First-principles data

formula	case	functional	remark	result
hydrolytic Si–N scission mediated by aqueous H3PO4 in a Si(NH2)3-N(SiH3)2 cluster representing silicon nitride	3 further explicit waters, etchant at 1 mol/L, associative path	ωB97M-V/C-PCM//B3LYP-D4	this method missed its lab check; in ωB97M-V/SMD it lies below a neighboring minimum, so is no barrier from that side	Gibbs free energy of TS5 (H transfer) relative to the separated reactants at 25 °C -31.8 kJ mol⁻¹
Ge–N bond breaking by OH⁻(aq) in the GeF3-NHGe(OH)3 cluster model of an oxidized Ge nitride surface	3 further explicit waters, etchant at 1 mol/L, associative path	r2SCAN-D4/SMD//B3LYP-D4	this method missed its lab check	Gibbs energy at 25 °C of the fifth transition state, in which the germanium–nitrogen bond breaks, measured from the separate reactants -109.6 kJ mol⁻¹; G(product complex) − G(separated reactants) at 25 °C -133.0 kJ mol⁻¹
Ge–O bond cleavage by HCl in the germanium silicate cluster model GeF3-OSi(OH)3 in aqueous solution	3 further explicit waters, etchant at 1 mol/L, its parts already together, associative path	ωB97M-V/SMD//B3LYP-D4	this method missed its lab check	Gibbs energy at 25 °C of the fifth transition state, in which the germanium–oxygen bond breaks, measured from the separate reactants -12.5 kJ mol⁻¹; G(product complex) − G(separated reactants) at 25 °C -46.5 kJ mol⁻¹